Task: estimate the ωB97M-V//ωB97X-D3(BJ) result for the gas-phase ion-pair formation e⁻ + SnH2Me2 → SnHMe2⁺ + H⁻ + e⁻ (remark: not checked against measurements).
Answer: minimum energy thermochemically required for the reaction at 0 K 9.13 eV

Task: estimate the r²SCAN with HSE06 band edges result for beryllium replacing hafnium in polar orthorhombic hafnium oxide in No. 29 (remark: a further charge may be stable).
Answer: maximum stable charge state, q_max 0.00 e and lowest value of q among the stable charge states -2 e